DFT results

We ran ωB97X-D3(BJ) on gaseous InMe2(NHMe)⁻ (doublet, anion of: dimethyl(methylamido)indium) and found that its ZPVE is 3.312 eV. When gaseous AlHI⁺ (singlet, cation of: hydridoiodoaluminium) is calculated with ωB97X-D3(BJ), the ZPVE is 0.207 eV. We ran ωB97X-D3(BJ) on gaseous Rh(MeCp)2⁺ (singlet, cation of: bis(methylcyclopentadienyl)rhodium) and found that its ZPVE is 6.218 eV. We ran ωB97X-D3(BJ) on gaseous GeCl3(OH)⁻ (doublet, anion of: trichloro(hydroxy)germane) and found that its ZPVE is 0.464 eV, its lowest harmonic frequency is 68 cm⁻¹ and its ω_max (harmonic) is 3865 cm⁻¹. When gaseous i-Si4H10⁻ (doublet, anion of: isotetrasilane) is calculated with ωB97X-D3(BJ), the ZPVE is 2.191 eV. We ran ωB97X-D3(BJ) on gaseous GaH2(NEtMe)⁺ (doublet, cation of: (ethylmethylamido)dihydridogallium) and found that its ZPVE is 3.343 eV. We ran ωB97X-D3(BJ) on gaseous SiHBrI2 (name: bromodiiodosilane) and found that its ZPVE is 0.334 eV, its lowest harmonic frequency is 79 cm⁻¹ and its ω_max (harmonic) is 2310 cm⁻¹. When gaseous LaCp2 (name: bis(cyclopentadienyl)lanthanum) is calculated with ωB97X-D3(BJ), the ZPVE is 4.559 eV. When gaseous CrO2H2⁺ (doublet, rearranged, cation of: dihydridodioxochromium) is calculated with ωB97X-D3(BJ), the ZPVE is 0.650 eV, the lowest harmonic frequency is 258 cm⁻¹ and the ω_max (harmonic) is 3778 cm⁻¹. When gaseous CdBr⁺ (singlet, cation of: cadmium monobromide) is calculated with ωB97X-D3(BJ), the ZPVE is 0.018 eV and the ω_harm is 292 cm⁻¹. When gaseous Ru(acac)(cod) (name: (acetylacetonato)(1,5-cyclooctadiene)ruthenium) is calculated with ωB97X-D3(BJ), the ZPVE is 8.127 eV. When gaseous BH2(CO)⁻ (singlet, anion of: carbonyldihydridoboron) is calculated with ωB97X-D3(BJ), the ZPVE is 0.706 eV, the lowest harmonic frequency is 363 cm⁻¹ and the ω_max (harmonic) is 2559 cm⁻¹. When gaseous AlH(CF3) (name: hydrido(trifluoromethyl)aluminium) is calculated with ωB97X-D3(BJ), the ZPVE is 0.515 eV, the lowest harmonic frequency is 84 cm⁻¹ and the ω_max (harmonic) is 1890 cm⁻¹. When gaseous Zn(OH)2⁺ (doublet, cation of: dihydroxozinc) is calculated with ωB97X-D3(BJ), the ZPVE is 0.649 eV, the lowest harmonic frequency is 122 cm⁻¹ and the ω_max (harmonic) is 3852 cm⁻¹. We ran ωB97X-D3(BJ) on gaseous PH2(OiPr)⁺ (doublet, cation of: isopropoxyphosphine) and found that its ZPVE is 3.190 eV. When gaseous Ta(NH2) (name: amidotantalum) is calculated with ωB97X-D3(BJ), the ZPVE is 0.652 eV. We ran ωB97X-D3(BJ) on gaseous ZrF(NMe2) (name: (dimethylamido)fluorozirconium) (remark: a ground state's spin is unsure) and found that its ZPVE is 2.271 eV. We ran ωB97X-D3(BJ) on gaseous SiEt3⁻ (singlet, anion of: triethylsilicon) and found that its ZPVE is 5.309 eV. When gaseous InMe(OiPr)⁻ (singlet, anion of: isopropoxo(methyl)indium) is calculated with ωB97X-D3(BJ), the ZPVE is 3.552 eV. We ran ωB97X-D3(BJ) on gaseous HN3⁻ (doublet, anion of: hydrazoic acid) (remark: the ion is at best metastable) and found that its ZPVE is 0.546 eV. When gaseous Hf(OiPr)3⁺ (singlet, cation of: triisopropoxohafnium) is calculated with ωB97X-D3(BJ), the ZPVE is 8.076 eV. We ran ωB97X-D3(BJ) on gaseous MoO2ClBr⁻ (doublet, anion of: bromochlorodioxomolybdenum) and found that its ZPVE is 0.220 eV, its lowest harmonic frequency is 94 cm⁻¹ and its ω_max (harmonic) is 1027 cm⁻¹. When gaseous MoBr(CO)3 (name: bromotricarbonylmolybdenum) is calculated with ωB97X-D3(BJ), the ZPVE is 0.696 eV, the lowest harmonic frequency is 23 cm⁻¹ and the ω_max (harmonic) is 2154 cm⁻¹. We ran ωB97X-D3(BJ) on gaseous Mg(NH2)2⁺ (doublet, cation of: diamidomagnesium) and found that its ZPVE is 1.302 eV, its lowest harmonic frequency is 71 cm⁻¹ and its ω_max (harmonic) is 3669 cm⁻¹. We ran ωB97X-D3(BJ) on gaseous AuBr3 (name: gold tribromide) and found that its ZPVE is 0.063 eV. When gaseous Si(NMe2)2(NEtMe)⁻ (singlet, anion of: bis(dimethylamido)(ethylmethylamido)silicon) is calculated with ωB97X-D3(BJ), the ZPVE is 7.478 eV. When gaseous Al(vinyl)Cl⁺ (singlet, cation of: chloro(vinyl)aluminium) is calculated with ωB97X-D3(BJ), the ZPVE is 1.201 eV, the lowest harmonic frequency is 88 cm⁻¹ and the ω_max (harmonic) is 3241 cm⁻¹. When gaseous Bi(SH)2⁺ (singlet, cation of: bis(sulfanyl)bismuth) is calculated with ωB97X-D3(BJ), the ZPVE is 0.532 eV, the lowest harmonic frequency is 120 cm⁻¹ and the ω_max (harmonic) is 2728 cm⁻¹. When gaseous SiEt2 (name: diethylsilicon) is calculated with ωB97X-D3(BJ), the ZPVE is 3.531 eV. We ran ωB97X-D3(BJ) on gaseous GeCl2(OiPr)⁺ (singlet, cation of: dichloro(isopropoxo)germanium) (remark: the ion is at best metastable) and found that its ZPVE is 2.787 eV. We ran ωB97X-D3(BJ) on gaseous HfCl4(SMe2)⁻ (doublet, anion of: tetrachloro(dimethyl sulfide)hafnium) and found that its ZPVE is 2.236 eV. We ran ωB97X-D3(BJ) on gaseous CoF2(OH)⁺ (sextet, cation of: difluoro(hydroxo)cobalt) (remark: a ground state's spin is unsure) and found that its ZPVE is 0.425 eV, its lowest harmonic frequency is 96 cm⁻¹ and its ω_max (harmonic) is 3592 cm⁻¹.